amorphous In-Zn mixed oxide with a molar In-to-Zn ratio of 1:1, O atom (bonded to 3 In and 1 Zn; 2.99 Å from the defect) at an O vacancy (charge +2; the missing O was bonded to 2 In and 2 Zn; nearest metals Zn at 2.3 Å, In at 2.5 Å, In at 2.7 Å, Zn at 3.1 Å and Zn at 3.2 Å) | r2SCAN (remark: such values missed their lab check; a learned potential made the glass) | ¹⁷O quadrupole coupling constant (C_Q): -2.23 MHz | electric field gradient asymmetry parameter: 0.70
Si(001)(2×1)-H, cell's unreacted Si-H bonds (14, held in place) around the step H* + H* → H2(g) (with both atoms from the first of two neighbouring top atoms that aren't dimerised (SiH-H and SiH-H); each site atom also has an outer H), cell area 2.4 nm² | PBEsol Born charges (remark: not checked against measurements; rough, from few k-points) | total IR int. of their str. modes (before step, out-of-plane E-field): 184 km/mol
a-InGaZnO (In:Ga:Zn = 1:3:6), Zn atom (bonded to 4 O; 3.37 Å from the defect) at an O vacancy (charge +2; the missing O was bonded to 1 In and 3 Zn; nearest metals Zn at 2.2 Å, In at 2.4 Å, Zn at 2.8 Å, Ga at 3.0 Å and Zn at 3.0 Å) | r2SCAN (remark: such values missed their lab check; a learned potential made the glass) | nuclear quadrupole coupling constant C_Q of ⁶⁷Zn: -14.9 MHz | electric field gradient asymmetry parameter: 0.59
C3H3NS binding to [Zn(H2O)6]²⁺ in water (giving [Zn(C3H3NS)(H2O)5]²⁺ + H2O), ligand, in any protonation state: thiazole | LC-ωPBE-D3(BJ)/SMD//B3LYP-D4 with no outer waters (remark: the same calculation in ωB97M-V/SMD missed its lab check; the method's mean absolute error on like measurements is 8.8 log units) | log10 K_assoc at T = 25 °C: 2.1
cubic molybdenum (Mo) (space group Im-3m, no. 229), free-standing [100] NW (diameter 0.62 nm), 6 atoms/cell | PBEsol + non-self-consistent spin-orbit coupling on rescaled r2SCAN geometries | N(EF): 0.981 states/(eV atom)
Sn in place of one Si atom 0.6 Å below the Co/Si-terminated CoSi(100) surface, Sn relaxes off the site | RPBE on rescaled rev-vdW-DF2 geometries (remark: the same calculation in rev-vdW-DF2 missed its lab check on pure metals; the clean slab may be magnetic) | Sn-for-Si substitution energy vs. α-Sn(s) and Si(s): 0.98 eV
gas-phase dissociative electron attachment e⁻ + HfCp → Hf + Cp⁻ | ωB97M-V//ωB97X-D3(BJ) (remark: not checked against measurements; an atom's spin-orbit lowering may be too small) | Eth (thermochemical, 0 K): 2.42 eV
gas-phase reaction MnO(OH)2⁻ → Mn(OH)2⁻ + O | ωB97M-V//ωB97X-D3(BJ) (remark: not checked against measurements; unsure, as CCSD(T) disagrees) | dissociation energy at 0 K: 4.38 eV